Task: estimate the HSE06@PBE result for Na3SbSeS3 in R3m.
Answer: calculated Eg (direct) 2.826 eV

Experimentally, TaC (Fm-3m) has a bulk modulus of 283 GPa (rock salt, single crystal, from measured single-crystal elastic constants).
Task: estimate the PBEsol result for rock-salt tantalum(IV) carbide in Fm-3m.
Answer: K0 346 GPa

Q: What does PBE give for RuCuNb2 in P4/mmm?
A: The calculated bandgap energy is 0.0 eV.

As measured, unstrained GaN (P63mc) has a band gap of 3.42 eV (direct).
Q: What does GW (G₀W₀@PBE) give for wurtzite GaN in P63mc (+3% biaxial strain in the (0001) plane)?
A: The calculated Eg (direct) is 2.625 eV.

Q: What does PBEsol give for ZnCd2F2Br4 in Pmmm?
A: The E_f is -1.2 eV/atom.

Q: What does vdW-DF-cx give for ZnCo2Ge in Fm-3m?
A: The calculated bandgap energy is 0.0 eV.

Task: estimate the optB88-vdW result for GaAlPSb in Pmm2.
Answer: calculated bandgap energy 0.3 eV

Task: estimate the LDA result for zinc-blende indium monobismuthide (+3% (110) biaxial strain).
Answer: ⟨σ∥⟩ (tension positive) 1.829 GPa

Q: What does PBE give for FeYAsS in P4/nmm (alternating spin-up and spin-down (100) planes)?
A: The net magnetic moment μ is 0.0 Bohr magnetons per atom.

Task: estimate the LDA result for Pb3SSe2 in C2/m (+2.4% (001) biaxial strain).
Answer: mean atomic volume 27 Å³/atom

Task: estimate the PBEsol result for Sr3Hf2SnO9 in P-3m1 (-0.8% (0001) biaxial strain) (remark: doubtful).
Answer: orientationally averaged effective hole mass (harmonic average) 1.157 m₀

Task: estimate the revPBE result for SnGe7Pb4 in Cm (remark: doubtful: it includes the strain energy of another functional's geometry).
Answer: E_f 0.2 eV/atom